Computed values

| crystal | symmetry | system | theory | remark | result |
|---|---|---|---|---|---|
| thermal ALD of TiAl on Al-terminated γ-TiAl(110) from TiCl4, then AlH(CH3)2 | - | doses: 10 Pa for 2 s then 100 Pa for 10 s, with 5 s purges | a mean-field microkinetic model on RPBE//rev-vdW-DF2 (worse than guessing on published processes) | this model missed its lab check; some by-products' volatility is assumed; saturation is unsure, as dense layers rebuild the surface; etching, with solid TiH2 favoured; that may be false, as this functional puts deposition too far uphill; the amount may depend on the film's assumed reach; etching may be this functional's error | net Al growth per cycle (200 °C) -4.8 atoms/nm²; net Ti growth per cycle (200 °C) -4.8 atoms/nm² |
| threefold-coordinated N with a dangling bond (bonded to three Ga) near the Al₂O₃/GaN(0001) interface | - | 1.1 Å into the GaN from interface 2, the N face, (000-1), of GaN against Al2O3, total charge 0, reaction: among the atoms of N• + H2, a step that breaks N-H and forms N-H | r²SCAN | one path at one site in one model; a more direct path may be much lower; not checked against measurements | energy of the transition state relative to the neutral dangling bond alone and H2 in the gas 0.80 eV |
| silicon on hafnium's site in a stack of monoclinic HfO₂(001) sandwiched between TaN(001) electrodes | - | mixed N/O site (1 N, 6 O), 2.5 Å from the electrode's outermost plane at interface 1, 7.5×10¹³ cm⁻² | HSE | one site in one model | number of Bader electrons that the electrode gains from the defect 0.12; Bader charge of the Si atom 3.20 e |
| bare buckled-dimer Si(100)-p(2×2) surface | - | band of the symmetric C-H stretch of CH3 bonded to N (2 modes per cell) at the reacting site after the step SiMe3(NMe2) → SiMe3* + NMe2*, 1.2 nm² surface cell | GGA-PBEsol | the product may have lower forms | mean length of the stretching bonds 1.112 Å |
| amorphous HfO2 with 6.7 OH per nm² | - | dichlorobis(cyclopentadienyl)hafnium adsorbed on a full inhibitor layer of butanethiol (bound by BuSH + OH* → C4H9S* + H2O; 3.3 per nm²), less one molecule per cell,, 1.19 nm² cell | transition-state theory on rev-vdW-DF2//r2SCAN+rVV10 | not checked against measurements; one patch of a glass that a learned potential made; with estimated vibrations | Arrhenius activation energy of molecular desorption (250 °C) 0.66 eV; log10 of the rate constant of molecular desorption in s⁻¹ (150 °C) 9.8; log10 of the rate constant of molecular desorption in s⁻¹ (250 °C) 11.3; log10 of the rate constant of molecular desorption in s⁻¹ (350 °C) 12.3 |
| the reaction AlH2Cl* → AlHCl* + H* on Al-terminated Al3Ta(110) | - | - | harmonic transition-state theory on optB88-vdW//rev-vdW-DF2 | the same calculation in rev-vdW-DF2 missed its lab check on barriers | log10 of the forward rate constant in s⁻¹ (200 °C) 6.1; log10 of the forward rate constant in s⁻¹ (300 °C) 7.5; log10 of the forward rate constant in s⁻¹ (400 °C) 8.4; log10 of the reaction probability per collision from the gas (300 °C) 0.0 |
| dissociation of SiH₂ClBr into SiHClBr and H in the gas phase | - | - | CCSD(T)//ωB97X-D3(BJ) | not checked against measurements | bond dissociation energy at 0 K 3.87 eV |
| reaction Ti(N(CH3)2)3(Cp)* → Ti(cyclo[CCHCHCHCH])(N(CH3)2)3* + H* on Al-terminated Al3Ti(110) | - | - | r2SCAN+rVV10//rev-vdW-DF2 | this method puts whole depositions too far uphill | reaction energy (each species adsorbed separately) 0.06 eV |
| Pt | Fm-3m | slip by 1/6[11-2] on (111), under 2% compressive biaxial strain in the plane | PBEsol on r2SCAN geometries | not checked against measurements | fault energy after the whole slip (relaxed only along the normal) 240 mJ/m² |
| gas-phase protolysis SiH3N(CH3)2 + N2H4 → SiH2(N(CH3)2)(NHNH2) + H2 | - | - | transition-state theory with Eckart tunneling on CCSD(T)//ωB97X-D3(BJ) | the same calculation in ωB97M-V missed its lab check on rates | log10 of the rate constant in cm³ molecule⁻¹ s⁻¹ (100 °C, high-pressure limit) -33.8; log10 of the rate constant in cm³ molecule⁻¹ s⁻¹ (200 °C, high-pressure limit) -30.0; log10 of the rate constant in cm³ molecule⁻¹ s⁻¹ (300 °C, high-pressure limit) -27.3; log10 of the rate constant in cm³ molecule⁻¹ s⁻¹ (400 °C, high-pressure limit) -25.4 |
| monoclinic HfO2(010) between W(110) electrodes | - | O atom (bonded to 3 Hf at 2.03 to 2.15 Å; 4.4 Å into the monoclinic HfO2(010) from the electrode's outer plane) in a stack | PBEsol ΔSCF on r2SCAN geometries | atoms' shifts narrowly missed their lab check; one small model of the interface; the shift's zero is unsure by a few tenths of an eV | core-level O 1s binding-energy shift (relative to the mean line 3 to 5.5 Å from the metal in the monoclinic HfO2(010)) 0.01 eV; initial-state part of the O 1s shift (relative to the mean line 3 to 5.5 Å from the metal in the monoclinic HfO2(010)) 0.01 eV; final-state (screening) part of the O 1s shift (relative to the mean line 3 to 5.5 Å from the metal in the monoclinic HfO2(010)) 0.00 eV |
| Cu(100) with a terrace F coverage of 1.0 nm⁻² | - | etch step *Cu + *F → CuF(g) (the Cu is an adatom, and takes F from the terrace), 1.01 nm² supercell | transition-state theory on RPBE//r2SCAN+rVV10 | not checked against measurements; a higher saddle may lie on the way; the products lie above the transition state | log10 of the rate constant of crossing the barrier in s⁻¹ (25 °C) 9.2; log10 of the rate constant of crossing the barrier in s⁻¹ (250 °C) 10.7; log10 of the rate constant of crossing the barrier in s⁻¹ (600 °C) 11.5 |
| e + CHF=CH → C₂H₂ + F+ + 2e (dissociative ionization, gas phase) | - | parent molecule: 2-fluorovinyl radical | ωB97M-V//ωB97X-D3(BJ) | not checked against measurements | thermochemical threshold energy at 0 K 19.40 eV |
| β-gallium oxide | C2/m, #12 | Os_Ga, most stable configuration of each charge state | r²SCAN | the supercell may bias an open shell's anisotropy; not checked against measurements | slope of the formation energy with tensile biaxial strain in the (001) plane (charge +1, Fermi level at the valence band top) -66 meV/%; slope of the formation energy with tensile strain under uniaxial stress along [100] (charge +1, Fermi level at the valence band top) 9 meV/% |
| aqueous equilibrium [CoCl5(H2O)]²⁻ ⇌ [CoCl5(OH)]³⁻ + H⁺ | - | - | r2SCAN-D4/SMD//B3LYP-D4 with no outer waters and a literature proton hydration energy | the same calculation in ωB97M-V/SMD missed its lab check; the method's mean absolute error on like measurements is 4.0 log units; a closed shell was kept, though an open one is lower; a species may have a lower form | pKa at 25 °C 18.1 |
| β′-CuZn | - | r2SCAN-relaxed structure | PBEsol + Boltzmann transport with a constant relaxation time | the same calculation in r2SCAN missed its lab check on Hall coefficients for a constant mean free path | ordinary weak-field Hall coefficient at 295 K (negative if electron-like) 0.112 ×10⁻¹⁰ m³/C |
| YAG garnet | - | Nᵢ | r2SCAN with HSE06 band edges | a lower state may be missing; an unsure finite-size correction; the host's gap may be too narrow | transition level above valence band (+3/+2) 1.33 eV; transition level below conduction band (+3/+2) 4.92 eV |
| otherwise H-covered Si(001)-2×1, with one Ge atom in the nearest like top site that isn't bonded to the site | - | reaction Cl* + H* → HCl(g) (recombinative desorption) at neighbouring atoms of two dimers in one row (Si-Cl and Si-H), 2.36 nm² cell | transition-state theory on HSE06-D3(BJ)//r2SCAN+rVV10 with a CCSD(T) cluster correction | r2SCAN+rVV10 missed its lab check on barriers; a lower path may exist; the saddle may be that of another motion | log10 of the rate constant of crossing the barrier in s⁻¹ (400 °C) -9.5; log10 of the rate constant of crossing the barrier in s⁻¹ (600 °C) -3.9; log10 of the rate constant of crossing the barrier in s⁻¹ (800 °C) -0.4; log10 of the rate constant of crossing the barrier in s⁻¹ (1000 °C) 2.0 |
| polar orthorhombic ZrO₂ (space group 29) with cation-site K at 6.25% and compensating O vacancies on 4.69% of the O sublattice | - | zero stress, one Zr₃₀K₂O₆₁ special quasirandom structure (SQS) | r2SCAN+rVV10 | not checked against measurements; a more distorted form of the stress-free polar phase is lower | mean optical permittivity 4.88 |
| P-for-Mo substitution at the CSL interface of tetragonal MoSi₂(110) and TiN(111) (Ti-terminated) | - | 0.71 nm² of interface per solute atom, surface cell ratio 4:9, relative rotation 0.1°, residual TiN strain 0.9% / 0.6% | RPBE | the same calculation in r2SCAN missed its lab check; an idealized interface, with no sites tried inside the TiN; the conductor would break within itself first | Rice-Wang change in the work of separation per solute atom (negative if embrittling) (solute on the TiN fracture surface) -2.41 eV |
| beta-silicon nitride | P6₃/m, #176 | Fe_Si, charge +1, spin 5/2, about Cs symmetry, nucleus: Si with 4 N at 1.72 to 1.74 Å, 3.03 Å from the atom with the most spin, mean of 4 alike | HSE | a state with opposed spins is lower; not HSE06's ground state | net spin on the atom (in its Voronoi cell) 0.016 electrons; net s spin on the atom (in its PAW sphere) 0.002 electrons; net p spin on the atom (in its PAW sphere) 0.004 electrons; net d spin on the atom (in its PAW sphere) 0.006 electrons |
| AbbA AcBaC structure of the antiparallel (AP) bilayer with Bi₂Se₃ above InSe | - | stacking written from the bottom layer up, anion sites capitalized, lattice mismatch fully accommodated by strain | rev-vdW-DF2 | not checked against measurements | electrostatic potential step (vacuum above minus below) -40.0 mV |
| the gas-phase dissociation CClI⁻ → CI + Cl⁻ | - | - | ωB97M-V//ωB97X-D3(BJ) | not checked against measurements | dissociation energy at 0 K 1.80 eV |
| clean W(110) | - | reaction [C4H10O3P]H* + HfCp(NMe2)3 → [C4H10O3P]Hf(C5H5)(NMe2)2* + HNMe2 (HfCp(NMe2)3 = (cyclopentadienyl)tris(dimethylamido)hafnium) at a full inhibitor layer of butylphosphonic acid (bound by BuPO3H2 → PC4H10O3* + ½ H2; 5.4 per nm²), less one molecule per cell,, cell footprint 1.48 nm², gas pressure set to 10 Pa | transition-state theory on rev-vdW-DF2//r2SCAN+rVV10 | not checked against measurements; a higher saddle may lie on the way; a product has no bond to the surface, and might desorb; an unconfirmed saddle; the reference layer relaxed to a lower form; the separated products may be too high; with estimated vibrations | log10 of the net rate per site in s⁻¹, ignoring competing reactions (150 °C) -18.6; log10 of the net rate per site in s⁻¹, ignoring competing reactions (250 °C) -16.4; log10 of the net rate per site in s⁻¹, ignoring competing reactions (350 °C) -14.9 |